Calculated properties

Rb2WO2F4 in C2/m, No. 12 by r2SCAN shifted to the HSE06 gap → n at 589 nm along the indicatrix axis 30° from the crystallographic c axis 1.58, index of refraction along b at a wavelength of 589 nm 1.59, n (λ = 589 nm, E at 31° to a) 1.94
K2TiO2S in C2/c by r2SCAN shifted to the HSE06 gap → n (λ = 589 nm, E at 8° to a) 1.89, principal refractive index at 589 nm (axis nearly normal to the ab plane) 2.00, index of refraction along b at a wavelength of 589 nm 2.13
HgBeTe2 in I-42d, No. 122 by r2SCAN shifted to the HSE06 gap + spin-orbit coupling → refractive index perpendicular to the c axis at 589 nm 3.65, nc(589 nm) 3.39
La2MoO6 in I-42m, No. 121 by r2SCAN shifted to the HSE06 gap → refractive index perpendicular to the c axis at 589 nm 2.02, nc(589 nm) 2.06
KZn2PuCl8 in R-3, No. 148 by r2SCAN+rVV10 shifted to the HSE06 gap → refractive index perpendicular to the c axis at 589 nm 1.70, nc(589 nm) 1.72
Li3CrH6 in R-3c, No. 167 by r2SCAN shifted to the HSE06 gap → refractive index perpendicular to the c axis at 589 nm 1.94, nc(589 nm) 1.90
LiBa3TcO6 in C2/c by r2SCAN shifted to the HSE06 gap → n (λ = 589 nm, E at 42° to a) 0.12, index of refraction along b at a wavelength of 589 nm 1.58, n at 589 nm along the indicatrix axis 36° from the crystallographic c axis 1.80
La2Mg3SiP6 in Pnma, No. 62 by r2SCAN shifted to the HSE06 gap → refractive index na at 589 nm 3.83, index of refraction along b at a wavelength of 589 nm 3.50, nc(589 nm) 3.63
C6H6N2S in P21/c by r2SCAN+rVV10 shifted to the HSE06 gap → n at 589 nm along the indicatrix axis 7° from the crystallographic c axis 1.67, index of refraction along b at a wavelength of 589 nm 2.04, principal refractive index at 589 nm (axis close to the bc-plane normal) 2.15
Cs3KTc2O8 in C2/m by r2SCAN shifted to the HSE06 gap → n (λ = 589 nm, E at 7° to a) 1.38, index of refraction along b at a wavelength of 589 nm 1.65, principal refractive index at 589 nm (axis nearly normal to the ab plane) 1.71
Ra2Cd(PO4)(P2O7) in Imm2, No. 44 by r2SCAN shifted to the HSE06 gap → refractive index na at 589 nm 1.32, index of refraction along b at a wavelength of 589 nm 1.67, nc(589 nm) 1.39
LiCrF4 in I41md by r2SCAN+U shifted to the HSE06 gap → refractive index perpendicular to the c axis at 589 nm 1.54, nc(589 nm) 1.57
C3H5CuN4S in P2_1/c, No. 14 by r2SCAN+rVV10 shifted to the HSE06 gap → n (λ = 589 nm, E at 33° to a) 1.78, n at 589 nm along the indicatrix axis 16° from the crystallographic c axis 2.01, index of refraction along b at a wavelength of 589 nm 2.01
EuGaTeO6 in P-31c, No. 163 by r2SCAN shifted to the HSE06 gap → refractive index perpendicular to the c axis at 589 nm 1.92, nc(589 nm) 1.94
KDyMgCl6 in P-31c, No. 163 by r2SCAN+rVV10 shifted to the HSE06 gap → refractive index perpendicular to the c axis at 589 nm 1.68, nc(589 nm) 1.66
Pr4N2Se3 in C2/c, No. 15 by r2SCAN shifted to the HSE06 gap → n at 589 nm along the indicatrix axis 42° from the crystallographic c axis 2.78, n (λ = 589 nm, E at 42° to a) 2.87, index of refraction along b at a wavelength of 589 nm 2.88